First-principles data

Compound  Space group  Case  Method  Remark  Equilibrium Ea for Pd-vacancy-assisted diffusion from the ground-state site, Pd-rich [eV]  Equilibrium activation energy for diffusion by the Pd vacancy mechanism, relative to its most stable site (Si-rich limit) [eV]
palladium silicide  P-62m, no. 189  yttrium impurity atoms dissolved, rich limits set by the pure elements or spontaneous vacancies, ignoring other compounds  PBEsol on r2SCAN geometries  the same calculation in r2SCAN missed its lab check  4.10  1.76